First-principles data

With DFT (r2SCAN), we obtain for AsRh₅Ti (space group P4/mmm) a unscreened plasma energy of free electrons of 4.77 eV, a least unscreened plasma energy over polarisations of 4.49 eV, a lowest plasmon of 22.73 eV, a sunlight absorbed by an opaque piece of 38 %, a daylight through a 10 nm film of 12 % and a width of hyperbolic range of 0.00 eV.
Calculations on SrNiP2 (space group Cmcm) with DFT (r2SCAN) yield a unscreened plasma energy of free electrons of 3.95 eV, a least unscreened plasma energy over polarisations of 2.29 eV, a lowest plasmon of 15.89 eV, a plasmonic quality −ε1/ε2 at 633 nm of 0.03, a sunlight absorbed by an opaque piece of 45 % and a daylight through a 10 nm film of 40 %.